Simulation summary

Compound  Symmetry  Functional  Remark  ΔE_mix vs. C2/m HgPb2Cl4 and C2/m HgPb2I4 [meV atom⁻¹]
monoclinic HgPb2I3Cl  Cm  DFT (PBEsol)  doubtful: the cell and its end members may not have kept one structure  8.155